Relaxed structures from a DFT study of the reaction O-VCl3* + NH3 → O-VCl2(NH2)* + HCl (co-reactant's ligand exchange; following O-H* + VCl4 → O-VCl3* + HCl; the grafted V is bonded to one O and one OH of the surface) on α-cristobalite SiO2(101) with 4.9 single silanols per nm²

They can include metastable forms and reference structures, such as a clean host or a free molecule. Learned potentials proposed many of the starting structures, and made any amorphous part.

A slab (Cl2H17NO64Si32V, net moment 1 μB), relaxed in r2SCAN+rVV10 with the first 40 atoms held:
117
Lattice="12.8567 0 0 -2.0524 12.6918 0 0 0 25" pbc="T T F"
H 7.08 2.814 6
H 3.353 5.987 6
H -0.375 9.16 6
H 8.755 12.333 6
H 1.73 0.184 6.474
H 10.859 3.357 6.474
H 7.132 6.53 6.474
H 3.405 9.703 6.474
O 5.86 1.102 7.332
O 2.133 4.275 7.332
O 11.262 7.448 7.332
O 7.535 10.621 7.332
Si 6.589 2.542 7.355
Si 2.862 5.715 7.355
Si -0.866 8.888 7.355
Si 8.264 12.061 7.355
Si 2.254 0.295 7.843
O 9.267 0.518 7.774
Si 11.383 3.467 7.843
O 5.539 3.691 7.774
Si 7.656 6.64 7.843
O 1.812 6.864 7.774
Si 3.929 9.813 7.843
O 10.941 10.037 7.774
O 0 2.816 7.898
O 9.129 5.989 7.898
O 5.402 9.162 7.898
O 1.675 12.335 7.898
Si 5.232 0.017 8.345
O 2.383 1.84 8.29
Si 1.505 3.19 8.345
O 11.512 5.013 8.29
Si 10.634 6.363 8.345
O 7.785 8.186 8.29
Si 6.907 9.536 8.345
O 4.058 11.358 8.29
O 7.806 2.577 8.414
O 4.078 5.75 8.414
O 0.351 8.923 8.414
O 9.481 12.096 8.414
Si 9.107 1.721 8.848
O 10.409 2.676 8.863
Si 5.377 4.891 8.851
O 6.681 5.845 8.864
Si 1.651 8.065 8.85
O 2.952 9.022 8.865
Si 10.774 11.237 8.85
O -0.774 12.187 8.866
O 5.258 0.642 9.836
O 1.525 3.825 9.827
O 10.687 6.996 9.827
O 6.92 10.175 9.826
O 8.923 1.158 10.348
O 5.179 4.303 10.343
O 1.469 7.48 10.346
O 10.524 10.668 10.34
O 9.273 5.275 11.204
O 1.782 11.653 11.235
Si 4.638 0.372 11.302
O 0.158 2.098 11.265
Si 0.912 3.531 11.283
Si 10.037 6.701 11.268
O 5.544 8.471 11.257
Si 6.302 9.902 11.29
O 9.001 7.878 11.632
O 3.619 1.568 11.682
O -0.143 4.698 11.665
O 5.279 11.084 11.682
Si 9.443 1.328 11.87
Si 5.715 4.489 11.86
Si 1.989 7.669 11.869
O -0.314 10.146 11.932
Si 11.067 10.798 11.857
O 7.19 3.857 12.028
O 10.916 0.692 12.053
O 3.458 7.049 12.079
O 5.843 6.047 12.249
O 9.59 2.888 12.295
Si 8.72 4.248 12.332
O 2.081 9.231 12.269
Si 1.196 10.577 12.285
O -1.637 12.345 12.306
O 5.799 0.346 12.42
Si 12.458 1.042 12.37
O 2.096 3.577 12.377
O 11.197 6.691 12.399
Si 5.002 7.422 12.374
O 7.497 9.911 12.377
O 8.399 0.57 12.825
Si 3.416 2.733 12.791
O 4.704 3.702 12.846
Si -0.314 5.873 12.761
O 0.948 6.875 12.826
Si 8.782 9.018 12.765
O 10.076 9.987 12.838
Si 5.099 12.232 12.821
O 8.86 4.972 13.792
O 1.27 11.283 13.752
O -0.117 1.652 13.858
O 5.143 8.062 13.854
H 12.419 2.54 14.052
O -0.523 5.132 14.205
H 6.033 8.206 14.2
O 8.434 8.305 14.185
O 3.171 2.118 14.279
H 9.687 4.817 14.261
H 8.682 7.378 14.276
O 5.027 11.641 14.314
H 2.258 1.84 14.429
H 4.489 10.873 14.538
H -0.13 5.552 14.973
V 1.306 11.049 15.488
H 3.867 0.759 15.784
Cl 2.917 9.645 15.947
Cl -0.61 10.223 16.099
N 1.618 12.609 16.325
H 3.701 0.075 17.325
